- ScGa₃Al₂N₆ in Cm, carbon dopant on a nitrogen site (CN) (next to 2 Ga and 2 Sc), x_C = 5.56%: HSE06 (remark: doubtful) calculated width of the largest electronic gap close to E_F 2.097 eV
- ScGaO₃ (001) surface in Pnma, 7.5-Å-thick slab: LDA ionization energy 6.9 eV